D022 Al3Hf, averaged over orientations, single crystal with fully diffuse surfaces, D022 structure by r²SCAN with spin–orbit coupling + a Boltzmann size-effect model (remark: not checked against measurements; its bulk resistivity comes from a calculation that missed its lab check) -> ρ_film (5 nm, 295 K) 23.3 μΩ cm, ρ_film (10 nm, 295 K) 16.7 μΩ cm, ρ_film (20 nm, 295 K) 13.1 μΩ cm, ρ_film (50 nm, 295 K) 10.8 μΩ cm
MAX-phase V2GaC, (0001) top surface, current along [11-20], single crystal with fully diffuse surfaces by r²SCAN + a Boltzmann size-effect model (remark: not checked against measurements; its bulk resistivity comes from a calculation that missed its lab check) -> ρ_film (5 nm, 295 K) 22.8 μΩ cm, ρ_film (10 nm, 295 K) 20.1 μΩ cm, ρ_film (20 nm, 295 K) 18.7 μΩ cm
β-brass (CuZn), (110) top surface, current in that plane and perpendicular to [001], single crystal with fully diffuse surfaces by r²SCAN + a Boltzmann size-effect model (remark: not checked against measurements; its bulk resistivity comes from a calculation that missed its lab check) -> ρ_film (5 nm, 295 K) 9.20 μΩ cm, ρ_film (10 nm, 295 K) 6.83 μΩ cm, ρ_film (20 nm, 295 K) 5.40 μΩ cm
RhSi in Pnma, averaged over orientations, single crystal with fully diffuse surfaces by PBEsol + a Boltzmann size-effect model (remark: not checked against measurements; its bulk resistivity comes from a calculation that missed its lab check) -> ρ_film (5 nm, 295 K) 186 μΩ cm, ρ_film (10 nm, 295 K) 152 μΩ cm, ρ_film (20 nm, 295 K) 136 μΩ cm, ρ_film (50 nm, 295 K) 126 μΩ cm
Pd3In in Pm-3m, no. 221, (111) top surface, current in that plane and perpendicular to [10-1], single crystal with fully diffuse surfaces by r²SCAN + a Boltzmann size-effect model (remark: not checked against measurements; its bulk resistivity comes from a calculation that missed its lab check) -> ρ_film (5 nm, 295 K) 20.1 μΩ cm, ρ_film (10 nm, 295 K) 15.3 μΩ cm, ρ_film (20 nm, 295 K) 12.7 μΩ cm
Ta2N in P-3m1, no. 164, (0001) top surface, current along [11-20], single crystal with fully diffuse surfaces by r²SCAN + a Boltzmann size-effect model (remark: not checked against measurements; its bulk resistivity comes from a calculation that missed its lab check) -> ρ_film (5 nm, 295 K) 36.0 μΩ cm, ρ_film (10 nm, 295 K) 29.1 μΩ cm, ρ_film (20 nm, 295 K) 25.5 μΩ cm
L10 CuAu, (101) top surface, current in that plane and perpendicular to [010], single crystal with fully diffuse surfaces by RPBE + a Boltzmann size-effect model (remark: not checked against measurements; its bulk resistivity comes from a calculation that missed its lab check; the lattice has imaginary phonons at 295 K in one or more functionals) -> ρ_film (5 nm, 295 K) 10.4 μΩ cm, ρ_film (10 nm, 295 K) 7.02 μΩ cm, ρ_film (20 nm, 295 K) 5.24 μΩ cm
tetragonal WSi2 in I4/mmm, no. 139, averaged over orientations, single crystal with fully diffuse surfaces by PBEsol + a Boltzmann size-effect model (remark: not checked against measurements; its bulk resistivity comes from a calculation that missed its lab check) -> ρ_film (5 nm, 295 K) 53.2 μΩ cm, ρ_film (10 nm, 295 K) 34.0 μΩ cm, ρ_film (20 nm, 295 K) 23.2 μΩ cm, ρ_film (50 nm, 295 K) 16.0 μΩ cm
hcp Ca in P63/mmc, no. 194, (10-11) top surface, current in that plane and perpendicular to [-12-10], single crystal with fully diffuse surfaces by r²SCAN + a Boltzmann size-effect model -> ρ_film (5 nm, 295 K) 23.5 μΩ cm, ρ_film (10 nm, 295 K) 15.9 μΩ cm, ρ_film (20 nm, 295 K) 11.7 μΩ cm
half-Heusler MgNiBi in F-43m, averaged over orientations, single crystal with fully diffuse surfaces by r²SCAN + a Boltzmann size-effect model (remark: not checked against measurements; its bulk resistivity comes from a calculation that missed its lab check) -> ρ_film (5 nm, 295 K) 20.5 μΩ cm, ρ_film (10 nm, 295 K) 15.3 μΩ cm, ρ_film (20 nm, 295 K) 12.6 μΩ cm, ρ_film (50 nm, 295 K) 10.9 μΩ cm
Sc3MgRu2 in P4/mmm, no. 123, averaged over orientations, single crystal with fully diffuse surfaces by r²SCAN with spin–orbit coupling + a Boltzmann size-effect model (remark: not checked against measurements; its bulk resistivity comes from a calculation that missed its lab check) -> ρ_film (5 nm, 295 K) 25.6 μΩ cm, ρ_film (10 nm, 295 K) 19.0 μΩ cm, ρ_film (20 nm, 295 K) 15.5 μΩ cm, ρ_film (50 nm, 295 K) 13.5 μΩ cm
L10 PtZn in P4/mmm, no. 123, (001) top surface, current in that plane and perpendicular to [100], single crystal with fully diffuse surfaces by r²SCAN + a Boltzmann size-effect model (remark: not checked against measurements; its bulk resistivity comes from a calculation that missed its lab check) -> ρ_film (5 nm, 295 K) 20.1 μΩ cm, ρ_film (10 nm, 295 K) 12.6 μΩ cm, ρ_film (20 nm, 295 K) 8.27 μΩ cm
L21 Ni2ZnGe, (110) top surface, current along [1-10], single crystal with fully diffuse surfaces by r²SCAN + a Boltzmann size-effect model (remark: not checked against measurements; its bulk resistivity comes from a calculation that missed its lab check) -> ρ_film (5 nm, 295 K) 19.4 μΩ cm, ρ_film (10 nm, 295 K) 16.7 μΩ cm, ρ_film (20 nm, 295 K) 15.4 μΩ cm
CsCl-type LiAg in Pm-3m, (001) top surface, current in that plane and perpendicular to [100], single crystal with fully diffuse surfaces by r²SCAN + a Boltzmann size-effect model (remark: not checked against measurements; its bulk resistivity comes from a calculation that missed its lab check) -> ρ_film (5 nm, 295 K) 15.4 μΩ cm, ρ_film (10 nm, 295 K) 11.4 μΩ cm, ρ_film (20 nm, 295 K) 9.37 μΩ cm
Zr2Si in I4/mcm, (110) top surface, current along [001], single crystal with fully diffuse surfaces by r²SCAN + a Boltzmann size-effect model (remark: not checked against measurements; its bulk resistivity comes from a calculation that missed its lab check) -> ρ_film (5 nm, 295 K) 17.5 μΩ cm, ρ_film (10 nm, 295 K) 14.7 μΩ cm, ρ_film (20 nm, 295 K) 13.2 μΩ cm
MgCuSn in F-43m, no. 216, averaged over orientations, single crystal with fully diffuse surfaces by r²SCAN + a Boltzmann size-effect model (remark: not checked against measurements; its bulk resistivity comes from a calculation that missed its lab check) -> ρ_film (5 nm, 295 K) 15.3 μΩ cm, ρ_film (10 nm, 295 K) 10.8 μΩ cm, ρ_film (20 nm, 295 K) 8.32 μΩ cm, ρ_film (50 nm, 295 K) 6.73 μΩ cm